Formula, Space group, Case, Theory, Volume [Å³/atom]
ScYO₄, "Cm, no. 8", at a pressure of 9 GPa, r2SCAN, 11.2
ordered GaP₀.₂As₀.₂Sb₀.₆, "R3m, no. 160", "ε_[112̄0] = +1.5%, uniaxial", r2SCAN, 26.1
CoAuS₂, "P6₃/mmc, no. 194", -, r2SCAN, 16.8
AlLiS₂, "P4̄m2, no. 115", -, r2SCAN, 19.4
Pt₅CdSb, "P4/mmm, no. 123", -, HSE12, 17.2
HfAg₂LiNaS₄, "P4̄2m, no. 111", "(001) biaxial strain, ε = -2%", SCAN, 23.5
ordered ZrSi₀.₇₅Ge₁.₂₅, "Cm, no. 8", -, PET-MAD-S 1.6 (machine-learned potential), 17.8
inverse Heusler Mn2RuSn, F-43m, -0.5% biaxial strain in the (111) plane, BEEF-vdW, 15.7